Computed values

At the PET-MAD-S 1.6 (machine-learned potential) level, monoclinic ZnCdSn₃O₈ (#8) shows a volume per atom of 13 Å3/atom. At the BLYP level, rhombohedral Na₂LiAu₃C₆ (#155) shows a volume per atom of 21 Å3/atom.